Computed values

Task: estimate the PBEsol+D3 result for Al4Ga4P3As4Sb in Pm (remark: doubtful: it includes the strain energy of another functional's geometry).
Answer: alloy formation enthalpy from the Pm parent compounds Ga<sub>8</sub>P<sub>3</sub>As<sub>4</sub>Sb and Al<sub>8</sub>P<sub>3</sub>As<sub>4</sub>Sb 4.569 meV atom⁻¹